Calculated properties

Crystal  Symmetry  Method  Remark  ΔH_mix relative to MgO (Fm-3m) and MgSe (Fm-3m) [meV atom⁻¹]
Mg4Se3O  Pm-3m  DFT (PBEsol)  doubtful: the cell and its end members may not have kept one structure  344.6